Relaxed structures from a DFT study of a Si vacancy near the interface of nitrided SiO2 on Si(110)

They can include metastable forms and reference structures, such as a clean host or a free molecule. Learned potentials proposed many of the starting structures, and made any amorphous part.

A periodic cell (H8N16O136Si309, charge -2), relaxed in HSE06:
469
Lattice="10.8886 11.5491 0 -10.8886 11.5491 0 -0.726 -0.4287 31.4864" pbc="T T T"
Si 1.328 7.78 0.554
Si 1.335 19.333 0.551
Si 2.537 5.652 0.7
Si 2.541 17.204 0.703
Si -8.066 9.538 0.896
Si 2.82 9.532 0.901
Si -4.35 11.325 0.945
Si 6.542 11.324 0.943
Si -3.154 13.315 0.877
Si 7.74 13.314 0.875
Si -2.908 5.509 0.962
Si -4.195 7.49 0.956
Si 6.69 7.493 0.952
Si -9.623 11.356 1.004
Si 1.267 11.355 1.008
Si -2.916 17.061 0.965
Si 1.091 3.858 1.106
Si -2.915 9.452 1.071
Si 7.978 9.451 1.059
Si -8.514 13.444 1.083
Si 2.37 13.446 1.085
Si 1.088 15.413 1.102
Si 6.51 15.25 1.182
Si -4.384 15.251 1.181
Si -0.094 7.614 2.63
Si -0.094 19.166 2.619
Si -1.565 1.776 2.707
Si -1.566 13.324 2.707
Si -1.522 5.711 2.841
Si 3.834 5.711 2.753
Si -1.524 17.263 2.837
Si 3.84 17.259 2.751
Si -5.572 7.535 2.872
Si 5.311 7.536 2.866
Si -6.914 9.469 2.91
Si -1.512 9.494 2.934
Si 3.97 9.47 2.916
Si -5.658 11.423 2.895
Si -0.145 11.42 2.9
Si 5.228 11.423 2.89
Si -0.276 15.296 2.945
Si -1.513 21.044 2.923
Si -0.146 22.969 2.894
Si -0.271 3.745 2.951
Si -7.083 13.319 2.961
Si 3.805 13.321 2.959
Si -5.778 15.288 3
Si 5.116 15.287 3.003
Si 2.502 5.666 4.711
Si 1.149 7.582 4.679
Si -2.9 13.352 4.689
Si 7.99 13.351 4.689
Si 2.501 17.216 4.699
Si 1.149 19.133 4.665
Si 1.161 3.72 4.811
Si -2.893 5.676 4.773
Si -4.258 7.572 4.81
Si 6.622 7.573 4.803
Si -8.363 9.485 4.764
Si -2.896 9.492 4.833
Si 2.523 9.485 4.772
Si 7.986 9.493 4.818
Si -9.723 11.417 4.835
Si -4.248 11.43 4.778
Si 1.165 11.417 4.841
Si 6.637 11.433 4.773
Si -4.265 15.29 4.792
Si 1.159 15.27 4.803
Si 6.627 15.29 4.797
Si -2.899 17.228 4.766
Si -8.382 13.337 4.884
Si 2.504 13.339 4.882
Si -1.554 1.805 6.65
Si 3.886 17.199 6.635
Si -0.196 19.129 6.632
Si -0.184 3.724 6.727
Si -1.543 5.649 6.704
Si 3.879 5.648 6.656
Si -5.64 7.573 6.704
Si -0.188 7.575 6.656
Si 5.242 7.572 6.698
Si -6.995 9.498 6.687
Si 3.889 9.499 6.695
Si -5.619 11.418 6.707
Si -0.204 11.419 6.738
Si 5.264 11.42 6.702
Si 10.684 11.418 6.731
Si -1.556 13.352 6.651
Si -5.62 15.284 6.71
Si -0.194 15.277 6.712
Si 5.27 15.284 6.715
Si -1.551 17.202 6.695
Si -1.562 21.045 6.738
Si -1.553 9.491 6.755
Si -6.973 13.35 6.754
Si 3.912 13.353 6.753
Si 1.187 3.718 8.636
Si 2.542 5.645 8.612
Si -2.899 5.653 8.634
Si -4.274 7.567 8.627
Si 1.176 7.567 8.6
Si 6.599 7.568 8.621
Si -8.354 9.5 8.607
Si 2.529 9.498 8.618
Si 7.963 9.491 8.65
Si -9.709 11.429 8.632
Si -4.268 11.412 8.646
Si 1.174 11.425 8.644
Si 6.612 11.423 8.639
Si -2.915 13.346 8.589
Si 7.977 13.349 8.589
Si -4.27 15.276 8.623
Si 1.178 15.272 8.617
Si 6.624 15.281 8.629
Si -2.913 17.203 8.62
Si 2.534 17.2 8.571
Si 1.171 19.125 8.569
Si -2.909 9.487 8.675
Si -8.333 13.341 8.67
Si 2.542 13.349 8.664
Si -1.538 1.804 10.512
Si -5.63 7.572 10.542
Si 5.235 7.562 10.529
Si -6.995 9.493 10.534
Si 3.882 9.493 10.546
Si -11.073 11.426 10.542
Si -1.55 13.341 10.518
Si -5.638 15.272 10.526
Si -0.191 15.269 10.521
Si 5.259 15.279 10.539
Si -1.551 17.198 10.545
Si 3.891 17.2 10.502
Si -0.191 19.126 10.509
Si -0.164 3.722 10.555
Si -1.529 5.647 10.556
Si 3.875 5.636 10.568
Si -0.159 7.565 10.566
Si -1.53 9.482 10.592
Si -5.611 11.4 10.592
Si -0.187 11.419 10.561
Si 5.247 11.415 10.571
Si -6.976 13.332 10.597
Si 3.901 13.349 10.585
Si -1.546 21.055 10.556
Si 6.605 7.587 12.428
Si -8.361 9.507 12.45
Si -2.934 13.341 12.428
Si 7.977 13.339 12.425
Si -4.301 15.264 12.44
Si 1.164 15.264 12.439
Si 6.642 15.275 12.436
Si 2.519 17.204 12.415
Si 1.158 19.129 12.446
Si 1.181 3.733 12.485
Si -2.877 5.657 12.493
Si 1.214 7.537 12.5
Si -4.246 7.573 12.451
Si 2.538 9.494 12.483
Si 7.968 9.495 12.468
Si -9.718 11.431 12.464
Si -4.228 11.384 12.527
Si 1.173 11.416 12.482
Si 6.617 11.426 12.495
Si -8.351 13.345 12.512
Si 2.533 13.336 12.505
Si -2.943 17.2 12.451
Si 2.594 5.635 12.56
Si -2.83 9.452 12.56
Si -1.57 1.788 14.348
Si 5.231 7.532 14.311
Si -6.965 9.542 14.347
Si -5.74 15.341 14.286
Si -0.281 15.251 14.292
Si 5.24 15.26 14.314
Si 3.933 17.208 14.293
Si -0.176 3.684 14.401
Si -1.49 5.623 14.413
Si -5.618 7.609 14.352
Si 3.941 9.505 14.377
Si -11.121 11.41 14.352
Si -0.208 11.408 14.389
Si -1.614 13.309 14.365
Si 3.902 13.322 14.435
Si -1.603 17.196 14.392
Si -0.228 19.121 14.368
Si -1.573 21.052 14.396
Si -1.403 9.392 14.496
Si -5.597 11.444 14.461
Si 5.294 11.413 14.465
Si -7.01 13.348 14.459
Si 3.771 5.686 14.626
Si 0.046 7.429 14.557
Si 1.346 3.965 16.143
Si 1.126 15.26 16.129
Si 2.49 17.163 16.123
Si -4.181 7.633 16.22
Si 6.636 7.651 16.187
Si -8.366 9.57 16.218
Si -4.398 15.271 16.17
Si 6.608 15.254 16.194
Si 1.272 19.151 16.18
Si -2.943 5.651 16.283
Si 2.564 9.502 16.275
Si -9.834 11.407 16.301
Si 1.108 11.372 16.323
Si 2.428 13.334 16.294
Si 7.952 13.34 16.267
Si -8.585 13.394 16.252
Si -2.997 13.38 16.288
Si -3.035 17.202 16.289
Si 1.707 7.285 16.444
Si -2.786 9.517 16.411
Si 8.048 9.514 16.389
Si -4.266 11.384 16.45
Si 6.611 11.397 16.467
Si 3.47 5.886 17.627
Si -0.108 3.782 17.943
Si 5.099 7.585 17.907
Si -6 15.405 17.878
Si 3.928 17.211 17.928
Si -1.413 5.706 18.042
Si -5.681 7.599 17.97
Si -0.176 15.339 18.037
Si -1.47 17.271 18.024
Si -1.554 1.916 18.143
Si 0.086 7.488 18.103
Si -1.575 13.432 18.148
Si 5.224 15.284 18.063
Si -0.014 19.077 18.1
Si -7.112 9.419 18.191
Si -7.254 13.339 18.157
Si 3.743 13.357 18.226
Si -0.295 -0.047 18.273
Si -1.36 9.368 18.334
Si 3.797 9.462 18.253
Si -5.837 11.501 18.284
Si -0.256 11.495 18.28
Si -1.429 20.953 18.326
Si 5.09 11.491 18.355
O -4.949 15.737 19.149
O 0.882 3.981 19.27
O 3.185 5.9 19.303
O 0.906 15.556 19.281
O 6.304 15.576 19.308
H -2.42 1.963 19.357
O 5.833 7.365 19.367
O -8.141 8.933 19.409
O 2.729 8.99 19.45
H -2.411 13.501 19.38
O 3.198 17.395 19.396
O -5 7.512 19.462
O -10.257 11.794 19.605
O 0.686 11.843 19.588
O -1.825 17.49 19.647
O -1.809 5.945 19.657
O -2.216 9.022 19.71
N 0.639 18.673 19.72
O -2.306 20.61 19.691
N 0.636 7.13 19.77
O -5.307 11.98 19.821
N -7.8 12.935 19.834
O 5.621 12.012 19.887
N 3.139 12.996 19.888
Si 1.822 8.133 20.509
Si 1.844 19.648 20.483
Si -9.292 12.611 20.598
Si 1.633 12.641 20.612
Si -0.62 6.363 20.71
Si -0.626 17.929 20.679
Si -6.345 12.844 20.767
Si 4.588 12.881 20.832
Si -5.054 15.628 20.766
Si 1 3.936 20.875
Si 3.377 5.743 20.902
Si 1.026 15.508 20.897
Si 5.971 15.615 20.895
Si 5.851 7.13 20.951
Si -4.994 7.17 21.028
Si 3.433 17.262 20.991
O -6.034 14.398 21.06
O 4.914 14.436 21.13
Si -2.347 8.481 21.232
Si -2.409 20.025 21.199
O 0.874 2.368 21.261
N -5.716 5.581 21.306
O 0.878 13.939 21.263
N -5.79 17.126 21.294
O 2.458 4.486 21.35
O 1.066 9.285 21.383
O 2.486 16.019 21.42
O -3.52 18.873 21.4
O 1.092 20.8 21.351
O -3.481 7.357 21.476
O -3.658 15.118 21.471
N -0.258 4.903 21.584
N 2.795 7.209 21.636
N -0.234 16.493 21.571
N 2.817 18.746 21.646
O -1.109 19.155 21.635
O -3.591 3.58 21.706
O -1.08 7.579 21.696
O 5.127 8.322 21.793
O -5.748 8.323 21.889
O -8.952 11.687 21.873
O 1.952 11.712 21.884
O -2.613 9.805 22.104
O 8.217 9.77 22.117
O -2.697 12.51 22.2
O -6.276 12.205 22.252
O 4.633 12.248 22.315
O 8.212 12.469 22.311
Si -9.206 10.234 22.477
Si 1.708 10.257 22.491
Si -3.172 14.035 22.608
Si -7.105 8.155 22.744
Si 3.802 8.157 22.699
Si -3.106 2.44 22.774
O -7.827 9.572 23.008
O 3.098 9.584 22.973
Si -2.852 11.091 23.025
Si -0.912 4.524 23.135
Si 8.005 11.027 23.082
Si -0.931 16.1 23.101
O -1.827 14.732 23.207
O -1.735 3.113 23.34
O -1.949 5.662 23.637
Si -5.405 12.343 23.605
O -4.472 13.714 23.585
O -1.919 17.267 23.625
O -10.234 10.387 23.681
O 0.728 10.418 23.735
O -4.346 11.111 23.665
O 6.507 11.061 23.71
Si 5.491 12.327 23.68
O 6.468 13.665 23.733
O 0.427 4.498 24.063
O 0.391 15.99 24.051
O -6.702 7.6 24.22
O 4.229 7.621 24.178
O -1.804 10.953 24.242
O 9.032 10.832 24.308
O -4.191 6.834 24.511
O -4.166 18.407 24.509
O -6.458 12.24 24.85
Si -2.783 6.142 24.937
Si -0.359 10.637 24.87
O 4.408 12.237 24.895
Si -2.767 17.704 24.935
Si -0.373 22.135 24.873
Si 5.292 7.021 25.24
Si -5.613 7.002 25.259
Si 0.876 5.195 25.436
O 0.731 6.829 25.423
Si 0.862 16.692 25.42
O 0.733 18.326 25.402
O 0.014 0.363 25.726
O -6.157 5.559 25.683
O 4.743 5.582 25.674
O -1.907 7.266 25.694
O -1.892 18.804 25.728
O 2.346 4.65 25.847
H -3.07 5.004 25.82
O -0.32 9.308 25.805
O 0.027 11.943 25.755
O 2.334 16.148 25.833
H -3.058 16.54 25.78
O -0.258 20.818 25.816
Si -0.44 7.731 26.148
Si -0.409 19.244 26.155
O -5.863 10.177 26.312
O 5.011 10.171 26.332
Si -6.735 11.511 26.271
Si 4.132 11.499 26.308
O -0.264 4.743 26.496
O -0.279 16.255 26.484
Si 3.785 4.731 26.617
Si 3.77 16.248 26.612
O -5.388 7.766 26.684
O 5.51 7.77 26.676
O -8.249 11.048 26.693
O 2.619 11.034 26.718
O -6.247 14.917 26.848
O 4.63 14.887 26.846
Si -0.444 0.77 27.219
Si -0.445 12.32 27.249
Si -5.275 9.188 27.43
Si 5.615 9.182 27.439
O -1.93 11.677 27.398
O 8.963 11.674 27.392
O -0.468 2.351 27.475
O -6.2 12.437 27.468
O 4.671 12.415 27.511
O -0.461 13.895 27.529
O -0.334 7.503 27.749
O -3.744 9.64 27.69
O 7.144 9.642 27.693
Si -0.204 3.895 27.849
O -0.279 19.014 27.753
Si -0.217 15.45 27.863
O 3.52 5.357 28.092
Si -8.973 10.726 28.124
Si 1.899 10.708 28.148
Si -6.051 13.899 28.093
Si 4.83 13.888 28.105
O 3.511 16.891 28.079
O -10.26 11.683 28.259
O 0.614 11.664 28.291
O -9.393 9.187 28.396
O 1.486 9.167 28.406
Si 8.196 10.65 28.376
Si -2.699 10.651 28.379
O 1.25 4.114 28.497
O 1.23 15.705 28.512
O -1.291 4.505 28.879
O -6.101 9.215 28.852
O 4.79 9.201 28.863
O -1.317 16.063 28.876
Si 0.651 7.879 28.967
O 6.192 13.846 28.979
O -4.692 13.851 28.973
Si 0.687 19.438 28.971
Si 2.277 5.199 29.128
O -1.558 9.745 29.065
O -7.244 14.293 29.089
O 3.638 14.299 29.094
Si 2.284 16.763 29.137
O -1.548 21.288 29.053
O 1.672 6.675 29.245
O -7.921 11.049 29.33
O 1.73 18.259 29.272
O 2.955 11.028 29.351
O -3.476 11.553 29.469
O 7.424 11.55 29.47
O -2.302 2.381 29.82
O -2.304 13.93 29.836
Si -6.9 9.995 30.048
Si -3.658 13.079 29.985
Si 7.236 13.076 29.984
Si 3.99 9.981 30.057
Si -1.762 3.831 30.267
Si -1.771 15.386 30.269
N -0.118 8.033 30.518
H -8.166 12.542 30.522
H 2.725 12.541 30.528
N -0.104 19.586 30.512
Si -1.218 9.352 30.588
Si -7.453 14.672 30.644
Si -1.211 20.9 30.578
N 2.629 4.657 30.718
Si 3.435 14.674 30.651
N 2.634 16.209 30.723
O -2.814 4.794 31.026
O -7.787 9.061 31.04
O -5.909 10.843 30.994
O 4.98 10.84 30.994
O -2.824 16.346 31.029
O 3.11 9.044 31.054
O -0.505 3.516 31.203
H -5.788 7.107 31.231
H 5.102 7.105 31.222
N -8.244 13.29 31.203
N 2.643 13.291 31.206
O -0.504 15.086 31.196
O -2.604 8.949 31.284
O -0.554 10.666 31.276
O -6.011 14.93 31.303
O 4.878 14.928 31.308
O -2.599 20.494 31.272
O -0.552 22.215 31.267
